Calculated properties

| formula | symmetry | theory | net magnetic moment μ [μB/atom] |
|---|---|---|---|
| Sr₂Pd₄Tl₃ | Cmce, orthorhombic | DFT-r2SCAN | 0.00 |
| Ca₂AsI | R3̄m, rhombohedral | DFT-HSE06 | 0.00 |
| chalcopyrite MgSnAs₂ | - | rev-vdW-DF2 | 0.00 |
| ScPt₂Si | Cmcm, orthorhombic | optB86b-vdW | 0.00 |